Computed values

one extra H2O molecule (intact or dissociated into two OH groups) in low-density a-InGaZnO₄ (4.75 g/cm³), at a site beside a void where it rests at charge 0 as two hydroxyls, with O bonded to Zn at 2.08 Å, In at 2.22 Å, Zn at 2.23 Å, and O bonded to Zn at 2.01 Å, In at 2.36 Å, In at 2.37 Å, Fermi level at the conduction band minimum, against water vapour; HSE06 (relaxed in HSE06) (remark: a learned potential made the glass; not checked against measurements, and a related check on crystals missed; without dispersion; one site in one model); formation energy (charge 0) -1.48 eV